## MgZnTe₂ (Pmc2₁)
GGA-PBE results
a-axis length: 4.469 angstrom
unit-cell edge length b: 7.791 angstrom
cell length c: 7.352 angstrom
mass per unit volume: 4.474 g/cm3
mean nearest-neighbor separation: 2.713 angstrom
shortest interatomic distance: 2.677 angstrom

## Mo2S2TeSe (P3m1), neutral S vacancy (site 4 of 4), 36-atom cell, from the pure elements
rev-vdW-DF2 results
E_form: 3.50 eV

## zinc-blende mercury(II) selenide, (110) surface, 6.5 Å thick layer
r2SCAN meta-GGA results
surface energy per unit area: 0.22 J m-2

## CdZnSSe (P3m1), (112̄0) surface, 8.2 Å thick layer
GGA-PBE results
mean nearest-neighbor separation: 2.414 angstrom
slab thickness between the outermost nuclei: 7.011 angstrom
shortest interatomic distance: 2.295 angstrom